First-principles data

| Crystal | Space group | System | Functional | Remark | Work function φ [eV] | experimental value |
|---|---|---|---|---|---|---|
| Sr2ZnGeN | P21/m | (010) surface, 9.4 Å film | WC | - | 3.20 | - |
| IrRh2Ni2Al5 | R3m | (11-20) face, thickness t = 6.2 Å | N12 | - | 4.62 | - |
| SrPtIn | P213 | (001) face, thickness t = 14.0 Å | vdW-DF3-opt1 | - | 3.78 | - |
| Sc3FeC4 | Immm | (010) face, thickness t = 10.8 Å | HSE06 hybrid DFT | doubtful | 4.00 | - |
| AuIn | Cmcm | (001) surface, 8.5 Å film | DFT (PBEsol) | - | 4.50 | - |
| Ru3B | Cmcm | (110) face, thickness t = 13.3 Å | r2SCAN+D3(BJ)-ATM+SOC | - | 4.40 | - |
| RhPt2Bi4 | C2/m | (001) face, thickness t = 18.2 Å | DFT (PBEsol) | - | 4.28 | - |
| Sc3NiGa3Ge2 | P-62m | (10-10) face, thickness t = 5.7 Å | HSE06 hybrid DFT | doubtful | 3.85 | - |
| NiSnSb | R-3m | (0001) surface, 21.1 Å film | r2SCAN+rVV10 | - | 4.70 | - |
| ordered Sr0.5Ca0.5ZnSn | P3m1 | (11-20) face, thickness t = 7.0 Å | DFT (PBEsol) | - | 3.75 | - |
| TaIrAl | P-62m | (10-10) face, thickness t = 12.8 Å | r2SCAN meta-GGA | - | 4.54 | - |
| EuRh2Ge2 | I4/mmm | (100) face, thickness t = 8.2 Å | r2SCAN meta-GGA | - | 4.00 | - |
| bct Sn | I4/mmm | (001) face, thickness t = 21.9 Å | HSE06 hybrid DFT | - | 4.03 | Sn (β, I41/amd): work function = 4.39 eV (photoelectric threshold) |
| Sc3Au2Ga4 | C2/m | (001) face, thickness t = 7.3 Å | r2SCAN meta-GGA | - | 4.21 | - |
| Mg2Au4AgAl | R-3m | (11-20) surface, 9.1 Å film | r2SCAN meta-GGA | - | 4.38 | - |
| TiRh5Zn2 | I4/mmm | (100) surface, 5.9 Å film | HSE12 | - | 4.78 | - |
| MgIr4 | - | (110)-oriented film, approximately 13 Å thick, {210} in cubic notation, with platinum replacing the outermost iridium | r2SCAN meta-GGA | - | 5.22 | - |
| IrIn3 | Pnma | (010) surface, 12.5 Å film | SCAN+rVV10 | - | 4.05 | - |
| Au2Ag6Sb | Immm | (010) face, thickness t = 13.0 Å | r2SCAN meta-GGA | - | 4.10 | - |
| YVGe | P4/nmm | (100) face, thickness t = 3.9 Å | DFT (PBEsol) | - | 3.22 | - |
| AuSn3Sb | P21/c | (001) surface, 12.0 Å film | HSE06 hybrid DFT | - | 4.08 | - |
| Zr2Fe3Si | P63/mmc | (10-10) face, thickness t = 8.5 Å | HSE06 hybrid DFT | - | 3.87 | - |
| Y2CuTe | Cmcm | (100) face, thickness t = 8.1 Å | r2SCAN meta-GGA | - | 3.30 | - |
| Sn3P4 | R-3m | (11-20) face, thickness t = 4.1 Å | r2SCAN meta-GGA | - | 4.71 | - |
| V5Ge | Cmmm | (100) face, thickness t = 6.2 Å | BLYP | - | 3.98 | - |
| LaRh4In6 | I-42m | (100) face, thickness t = 10.3 Å | r2SCAN+SOC | - | 4.11 | - |
| Mg3Rh2NiIn3 | P-62m | (10-10) surface, 13.1 Å film | DFT (PBEsol) | - | 4.15 | - |
| Hf3N2 | R-3c | (10-11) face, thickness t = 4.6 Å | r2SCAN meta-GGA | - | 3.08 | - |
| L12 Fe3Ga | Pm-3m | (311) surface, 5.4 Å film | r2SCAN meta-GGA | - | 4.30 | - |
| ScMo5 | Cmmm | (010) face, thickness t = 9.6 Å | HSE06 hybrid DFT | - | 3.83 | - |
| Nb2CN | P-6m2 | (11-20) face, thickness t = 7.5 Å | r2SCAN meta-GGA | - | 4.01 | - |
| Li2MgIn | Fm-3m | (110) face, thickness t = 14.1 Å | rVV10 | - | 3.86 | - |